Computed values

Compound; Space group; Case; Method; Remark; Result
α-cristobalite SiO2(101) with 4.9 single silanols per nm²; -; "band of the bend of OH bonded to Si (mixed with the Si-O stretch of OH bonded to Si; 2 modes per cell) at the reacting site after the step O-MoCl4* + H2O → O-MoCl3(OH)* + HCl (earlier: MoCl5 binds at O-H and loses Cl as HCl), 1.6 nm² cell"; DFT (PBEsol); "such values missed their lab check in r2SCAN+rVV10; the product may have lower forms"; ω_harm (intensity-weighted mean) 1000 cm-1
one Ag adatom on strained Au(111) (εxx = εyy = +3%); -; -; transition-state theory on RPBE with r2SCAN+rVV10's prefactor; not checked against measurements; single-path hopping rate in the most favorable direction at 25 °C 9.1e+10 s⁻¹
the reaction HI* → H* + I* on Ir(111) precovered with 1.9 (Cp) per nm²; -; 1.61 nm² cell; harmonic transition-state theory on RPBE//rev-vdW-DF2; "the layer has a lower arrangement that the search missed; counts from the reactant's rearranged layer; the top may be too high, as its layer is in a higher form than the reactant's; any barrier to entering the layer is left out; the saddle is mainly another motion than the bond's breaking"; log10(reaction probability per collision from the gas) at 300 °C, site blocking by the layer ignored -5.7
clean α-Al2O3(0001); -; ligand transfer O* + COF2 → O-COF* + F*, which hands F to a top Al atom (originally bonded to 3 O), 1.37 nm² surface cell; rev-vdW-DF2//r2SCAN+rVV10; "not checked against measurements; a barrierless path may exist; a higher saddle may lie on the way; the saddle covers only a later part of the step; the saddle covers only part of the step"; reverse reaction barrier 1.21 eV
outward diffusion of H at the Ru(10-10) surface; -; the most weakly bound atom of an adsorbed layer of 14.4 H atoms/nm² (10 per cell), with the others left on the surface, from its most stable site 2.15 to 4.3 Å deep to that up to 2.15 Å deep, no tunneling; r2SCAN+rVV10 + harmonic transition-state theory on rescaled rev-vdW-DF2 geometries and vibrations; not checked against measurements; "log₁₀ rate constant (s⁻¹) at 200 °C 3.7; log₁₀ rate constant (s⁻¹) at 300 °C 5.3; log₁₀ rate constant (s⁻¹) at 400 °C 6.5"
the reaction Mo(N(CH3)2)4* → Mo(N(CH3)2)3* + N(CH3)2* on Mo(321) precovered with 13.2 O per nm²; -; 1.67 nm² cell; harmonic transition-state theory on optB88-vdW//rev-vdW-DF2; "the same calculation in rev-vdW-DF2 missed its lab check on clean surfaces' barriers; the layer has a lower arrangement that the search missed"; "log10 of the forward rate coefficient in s⁻¹ at 200 °C 12.6; log10 of the forward rate coefficient in s⁻¹ at 300 °C 12.6; log10 of the forward rate coefficient in s⁻¹ at 400 °C 12.6; log10(reaction probability per collision from the gas) at 300 °C, site blocking by the layer ignored 0.0"
cubic ScAl; Pm-3m; S interstitial defect, P_S2 = 1 bar, solid solution only, compounds not considered; PBEsol on rescaled r2SCAN geometries; "not checked against measurements; beyond the dilute limit, so only a formal value"; "log10 of the equilibrium concentration of dissolved S in atoms per host atom at 100 °C 10.9; log10 of the equilibrium concentration of dissolved S in atoms per host atom at 400 °C 3.8; log10 of the equilibrium concentration of dissolved S in atoms per host atom at 800 °C 0.6"
the gas-phase ligand exchange Sc(Me-amd)Cp2 + BH3 → ScHCp2 + BH2N(C(CH3)(NCH3))(CH3); -; Me-amd: N,N'-dimethylacetamidinate; ωB97M-V//ωB97X-D3(BJ); -; "Eckart tunneling correction factor for the highest transition state at 100 °C 1; Eckart tunneling correction factor for the highest transition state at 200 °C 1; Eckart tunneling correction factor for the highest transition state at 300 °C 1; Eckart tunneling correction factor for the highest transition state at 400 °C 1"